[LAK on r2SCAN geometries] a-InGaZnO4 (cooling rate 270 K/ps), Ga atom (neighbours O at 1.83, 1.87, 1.89 and 1.91 Å; nearest metal In at 2.79 Å; 3.52 Å from the defect) at interstitial H (charge +1; as a hydroxyl; nearest metals In at 2.7 Å, Zn at 2.8 Å, In at 2.8 Å, In at 3.1 Å and In at 3.1 Å) (remark: such values missed their lab check; a learned potential made the glass; includes a lasting rearrangement of the glass): quadrupole interaction constant C_Q of the ⁷¹Ga nucleus = 17.9 MHz, EFG asymmetry parameter η = 0.43